Simulation summary

We ran DFT-r2SCAN on nickel(II) niobate (Cmmm, no. 65) (remark: not the ground state) and found that its magnetic moment per atom is 0.22 Bohr magnetons per atom.
We ran DFT-r2SCAN on RuSn₄ (P3₁21, no. 152) and found that its electronic DOS in a window of about ±0.4 eV centered on the Fermi energy is 0.439 states/eV per atom, its Voigt–Reuss–Hill shear modulus is 39.42 GPa, its modulus of elasticity (Hill average) is 102.1 GPa, its stiffness matrix element C11 is 124.2 GPa, its stiffness matrix element C12 is 57.45 GPa and its stiffness matrix element C13 is 56.99 GPa.
We ran DFT-HSE06 on Cu₂CdSiSe₂Te₂ (Fmm2, no. 42) (biaxial ε∥ = -2.25%, (100) plane) and found that its lattice parameter a is 8.537 Å, its unit-cell parameter b is 8.310 Å, its lattice constant c is 11.16 Å, its mass per unit volume is 5.711 g/cm³, its average distance from each atom to its closest neighbor is 2.437 Å and its d_min(Cu–first shell) is 2.432 Å.
We ran DFT-HSE06 on Ca8Co (Fm-3m) (+0.75% uniaxial strain along [110]) and found that its strain-induced change in total energy is 0.222 meV atom⁻¹ and its applied uniaxial stress (σ > 0 for tension) is 0.221 GPa.
When Lu₅Ru₄In (P4/mmm, no. 123) is calculated with DFT-HSE06, the calculated bandgap is 0.00 eV.
We ran DFT-r2SCAN on RbCuFeTe₂ (I4̄m2, no. 119) (remark: not the ground state; doubtful: the run may have ended in a false, metastable or unconverged electronic or spin state) and found that its calculated bandgap is 0.00 eV.
When CrIn2Se2S2 (Imma) (spins ferromagnetic) is calculated with vdW-DF2, the magnetic moment per atom is 0.47 Bohr magnetons per atom.
When PbMg₂Cl₆ (P3̄1m, no. 162) is calculated with HSE12s, the threshold energy for strong absorption (10 per micrometer) is 5.333 eV, the R at 589 nm is 9.283 %, the refractive index at a wavelength of 589 nm is 1.876, the absorption index k at 589 nm is 0.000, the refractive index at a wavelength of 193 nm is 2.500 and the absorption index k at 193 nm is 0.850.